LAK on r²SCAN geometries predicts that an O atom (bonded to 3 In; 3.03 Å from the defect) at an O vacancy holding one H (charge +1; as H on metal; the missing O was bonded to 2 Ga and 1 Zn; nearest metals Ga at 1.8 Å, Zn at 2.0 Å, Ga at 2.8 Å, In at 2.9 Å and In at 3.4 Å) in InGaZnO₄ in the amorphous state (remark: such values missed their lab check; a learned potential made the glass; includes a lasting rearrangement of the glass) has a ¹⁷O quadrupole coupling constant (C_Q) of 5.59 MHz.